Computed values

| crystal | space group | functional | volume [Å³ per atom] |
|---|---|---|---|
| NbMo5N3 | P3m1, No. 156 | HSE12s | 11.9 |